Simulation summary

When rhombohedral Pd4Cu3 [R3] is calculated with rMS-RPBEl, the density of states within about 0.2 eV of the Fermi level is 0.885 states/eV per atom.